Calculated properties

Crystal & Symmetry & Case & Functional & Remark & Defect formation enthalpy ΔH$_{f}$ [eV] \\
\hline
In$_{2}$Sb$_{2}$SeTe$_{5}$ & #8 & neutral indium interstitial, 30-site supercell, all Δμ = 0 relative to the elemental phases & HSE06+D3(BJ) & doubtful: it includes the strain energy of another functional's geometry & 0.45 \\
Y4O & Pm-3m & neutral O vacancy, 35-atom cell, Y-rich & GGA-PBEsol & - & -0.04 \\
ZnP$_{2}$O$_{4}$H$_{4}$ & #51 & neutral hydrogen-site vacancy (site 1 of 2), 44-site supercell, all Δμ = 0 relative to the elemental phases & r2SCAN+D3(BJ) & - & 1.67 \\
W$_{5}$Ta$_{6}$Ti & #71 & neutral titanium-on-tantalum antisite defect (next to 1 Ti and 7 W), 24-site supercell, all Δμ = 0 relative to the elemental phases & GGA-PBEsol & - & 0.27 \\
NiFeCaSi$_{2}$ & #119 & neutral silicon-on-iron antisite defect, 45-site supercell, all Δμ = 0 relative to the elemental phases & GGA-PBEsol & - & 0.56 \\
In$_{2}$Ag$_{3}$AuNi$_{6}$ & #156 & neutral nickel-site vacancy (next to 2 Ag, 1 Au, 3 In and 4 Ni), 36-site supercell, all Δμ = 0 relative to the elemental phases & r²SCAN & - & 0.58 \\
Zn$_{2}$NiO$_{4}$ & #74 & neutral zinc-site vacancy (6-fold site), 28-site supercell, all Δμ = 0 relative to the elemental phases & r²SCAN & - & 5.61 \\
InGa4BP6 & P3m1 & neutral P-on-Ga antisite (site 3 of 4), 48-atom cell, from the pure elements & GGA-PBEsol & - & 2.52 \\
MnTi$_{2}$Ba$_{3}$O$_{9}$ & #164 & neutral oxygen-site vacancy (next to 1 Mn and 1 Ti), 30-site supercell, all Δμ = 0 relative to the elemental phases & GGA-PBEsol & - & 3.71 \\
GeSi11 & P31m & neutral Li interstitial, 36-atom cell, Si-rich & LAK & doubtful: it includes the strain energy of another functional's geometry & 0.80 \\
TaSn2Pt2Se10 & P-3m1 & neutral F interstitial, 45-atom cell, from the pure elements & r²SCAN & doubtful: it includes the strain energy of another functional's geometry & -2.64 \\
Mo$_{2}$W$_{2}$GeSi$_{7}$ & #8 & neutral silicon-site vacancy (next to 2 Mo, 5 Si and 3 W), 36-site supercell, all Δμ = 0 relative to the elemental phases & GGA-PBEsol & - & 2.95 \\
Sn$_{2}$Zn$_{3}$Pt$_{2}$ & #194 & neutral platinum-on-zinc antisite defect (9-fold site), 42-site supercell, all Δμ = 0 relative to the elemental phases & HSE & doubtful: it includes the strain energy of another functional's geometry & 0.35 \\
Ba3Mg2In7 & C2/m & neutral In vacancy (6-fold site), 36-atom cell, from the pure elements & SevenNet-0 (machine-learned potential) & - & 0.73 \\
Ni6InSb & P-6m2 & neutral In-on-Ni antisite (site 1 of 2), 24-atom cell, from the pure elements & LDA & doubtful: it includes the strain energy of another functional's geometry & 0.74 \\
In$_{2}$Sc$_{3}$YN$_{6}$ & #164 & neutral scandium-on-indium antisite defect, 36-site supercell, all Δμ = 0 relative to the elemental phases & GGA-PBEsol & - & -4.33 \\
SnGe4Si9 & R3m & neutral Si-on-Ge antisite (next to 1 Si and 3 Sn), 42-atom cell, from the pure elements & PET-OMat-S (machine-learned potential) & - & 0.00 \\
CuBa$_{2}$F$_{6}$ & #64 & neutral copper-site vacancy, 36-site supercell, all Δμ = 0 relative to the elemental phases & r2SCAN+rVV10 & doubtful: it includes the strain energy of another functional's geometry & 3.84 \\
Sn$_{7}$Co$_{2}$La$_{3}$ & #10 & neutral oxygen interstitial, 24-site supercell, all Δμ = 0 relative to the elemental phases & r2SCAN+rVV10 & doubtful: it includes the strain energy of another functional's geometry & -3.79 \\
Y2MnNi4P3 & P-4m2 & neutral N interstitial, 40-atom cell, from the pure elements & HSE & doubtful: it includes the strain energy of another functional's geometry & 0.66 \\
Al$_{6}$PAs$_{3}$Sb$_{2}$ & #156 & neutral aluminum-site vacancy (site 6 of 6), 48-site supercell, all Δμ = 0 relative to the elemental phases & SevenNet-0+D3(BJ) (machine-learned potential) & - & 1.06 \\
SrGeV$_{2}$O$_{8}$ & #147 & neutral germanium-on-vanadium antisite defect, 36-site supercell, all Δμ = 0 relative to the elemental phases & r²SCAN & - & 5.57 \\
AlGa$_{3}$Cu$_{4}$Se$_{8}$ & #1 & neutral aluminum-on-copper antisite defect (site 4 of 4), 32-site supercell, all Δμ = 0 relative to the elemental phases & PET-OMat-S (machine-learned potential) & - & 0.86 \\
TiKF$_{2}$Cl$_{2}$ & #123 & neutral potassium interstitial, 24-site supercell, all Δμ = 0 relative to the elemental phases & GGA-PBEsol & - & -0.81 \\